bare Cu(100) substrate, ordered monolayer of the thiol C4H10S (R-SH → RS* + ½ H2, R = butyl), coverage 4.51 molecules nm⁻², 2 per surface cell by rev-vdW-DF2 (remark: not checked against measurements; without the metal adatoms that real thiolates bind) -> grafting energy per molecule from the vapour onto the ungrafted surface (favourable when negative) -1.69 eV, SAM formation energy per area vs the unfunctionalized surface and gas-phase precursor (favorable when negative) -7.6 eV/nm²
bare (001)-oriented monoclinic WO3 surface, ordered monolayer of the alcohol C4H10O (R-OH → RO* + H*, R = butyl, H* on a surface anion), coverage 3.69 molecules nm⁻², 2 per surface cell by optB88-vdW on rev-vdW-DF2 geometries (remark: not checked against measurements; protons moved, so the layer isn't quite the equation's product) -> grafting energy per molecule from the vapour onto the ungrafted surface (favourable when negative) -1.72 eV
clean anatase TiO2(101) surface, ordered monolayer of the phosphonic acid C18H39O3P (R-PO(OH)2 → RPO3H* + H*, R = octadecyl, H* on a surface anion), coverage 3.45 molecules nm⁻², 2 per surface cell by rev-vdW-DF2 (remark: not checked against measurements) -> grafting energy per molecule from the vapour onto the ungrafted surface (favourable when negative) -3.59 eV, SAM formation energy per area vs the unfunctionalized surface and gas-phase precursor (favorable when negative) -12.4 eV/nm²
bare (001)-oriented monoclinic HfO2 surface, ordered monolayer of the thiol C4H10S (R-SH → RS* + H*, R = butyl, H* on a surface anion), coverage 2.53 molecules nm⁻², 2 per surface cell by r2SCAN+rVV10 on rev-vdW-DF2 geometries (remark: not checked against measurements) -> grafting energy per molecule from the vapour onto the ungrafted surface (favourable when negative) -2.11 eV